With rev-vdW-DF2, we obtain for SiSI$_{2}$ [#12] a DOS near E$_{F}$ (about ±0.2 eV) of 0.434 states/eV per atom.
Calculations on gallium phosphide [#225] (lattice fixed to that of InP) with DFT (PBEsol) yield a DOS near E$_{F}$ (about ±0.2 eV) of 0.669 states/eV per atom and an average electron speed at the Fermi level of 7.474 10⁵ m/s.
With DFT (PBE), we obtain for PbGe$_{2}$SnTe$_{5}$ [#156] ((0001) plane strained biaxially by +2%) a DOS near E$_{F}$ (about ±0.2 eV) of 0.474 states/eV per atom.
Calculations on PdTaNbSe6 [Cm] (-1.5% biaxial strain in the (001) plane) with r2SCAN+rVV10 yield a DOS near E$_{F}$ (about ±0.2 eV) of 0.137 states/eV per atom, an elastic strain energy of 3.441 meV atom⁻¹ and an average in-plane stress (tensile positive) of -1.732 GPa.